Simulation summary

gaseous MoCl(NCMe) (name: (acetonitrile)chloromolybdenum) was studied in r2SCAN-D4//ωB97X-D3(BJ) (remark: not checked against measurements), where its VDE of the rearranged anion equals 1.91 eV.

gaseous CuCl(NMe3) (name: chloro(trimethylamine)copper) was studied in B2GP-PLYP-D3(BJ)//ωB97X-D3(BJ) (remark: not checked against measurements; the ion is at best metastable), where its anion vertical detachment energy (anion consists of loosely bound fragments) equals 1.60 eV.